DFT results

Calculations on Co2AlNb (space group #119) with r²SCAN yield a theoretical density of 7.664 g/cm³, a mean nearest-neighbour distance of 2.514 Å, a mean Al–neighbor distance (12 nearest neighbors) of 2.641 Å and a mean Co–neighbor distance (12 nearest neighbors) of 2.641 Å.

Calculations on Pt2V5Ti (space group #115) with HSE06 yield an atomic volume of 13.8 A^3/atom.

Calculations on Pt3PdFe (space group #2) with PBEsol yield an atomic volume of 14.4 A^3/atom.

With r²SCAN, we obtain for a free-standing 2D crystal of TiZr2S6 (space group #12) (2 layers) an E_vac − E_VBM of 6.52 eV.